DFT results

| Formula | Symmetry | Functional | Cell length a [Å] | Cell length b [Å] | Unit-cell edge length c [Å] | Density [g cm⁻³] | Average nearest-neighbor distance ⟨dNN⟩ [Å] |
|---|---|---|---|---|---|---|---|
| Hf1 N2 Ti3 Zr4 | Fmmm | r2SCAN | 8.343 | 8.742 | 9.294 | 7.007 | 2.341 |